First-principles data

Formula	Symmetry	Theory	Transverse speed of sound in a polycrystal [km/s]	Elastic Debye temperature [K]
NpOs2	Fd-3m	LDA	1.369	180.8